Task: estimate the DFT (PBEsol) result for the (11-20) surface of ferroelectric LiTaO3 (R3c) (10.3 Å film) (remark: doubtful).
Answer: min. internuclear distance 1.781 angstrom

Q: What does SevenNet-0+D3(BJ) (machine-learned potential) give for a 2D sheet of 2H-SnS2 (P-3m1, #164) (2 layers)?
A: The cleavage energy Ecl is 0.29 J m-2.

Task: estimate the DFT (PBEsol) result for a (11-20) film of Bi (about 14 Å thick, with As for the outermost Bi).
Answer: computed Eg 0.00 eV

Task: estimate the RPBE result for ordered AlAs0.5P0.5 (P-4m2, #115).
Answer: V/N 22.6 Å3/atom

Task: estimate the HSE06@PBE result for a 2D sheet of molybdenum oxide MoO3.
Answer: CBM depth below vacuum 6.35 eV

Q: What does DFT (r2SCAN) give for a Pb-on-Na substitution (site 2 of 3) in sodium tantalum oxide Na2TaO3 (C2/m, #12) (1 in 12)?
A: The computed largest gap near EF is 1.282 eV and the computed gap between the highest occupied and lowest unoccupied levels is 0.028 eV.

Q: What does hybrid DFT (HSE06) give for a 2D sheet of GeSb2Se4 (R3m, #160) (1 layer)?
A: The computed lowest direct bandgap is 0.628 eV.

Task: estimate the MACE-MPA-0+D3(BJ) (machine-learned potential) result for a 2D sheet of lead oxide PbO (Pmn21, #31) (1 layer).
Answer: formation energy -1.15 eV per atom

Task: estimate the PET-MAD-S 1.6 (machine-learned potential) result for the (11-20) surface of CaMg2Bi2 (P-3m1) (7.1 Å film).
Answer: surface energy 0.65 J m-2

Experimentally, Al2O3 (phase not stated) has an electron affinity of 1.92 eV.
Q: What does DFT (r2SCAN) give for the (0001) face of aluminum oxide Al2O3 (P3121, #152) (5.5 Å film)?
A: The CBM depth below vacuum is 3.03 eV.

Task: estimate the DFT (PBEsol) result for the (100) face of tungsten tin oxide WSnO4 (Cmmm, #65) (6.8 Å film).
Answer: avg. NN distance rNN 1.941 angstrom, film thickness t from the outermost nuclear positions 6.800 angstrom and min. internuclear distance 1.837 angstrom

Task: estimate the LAK result for ordered Hf0.5Zr0.5O2 (P212121, #19) (remark: doubtful: it includes the strain energy of another functional's geometry).
Answer: formation energy referenced to the Pbca phases of HfO2 and ZrO2 1.297 meV per atom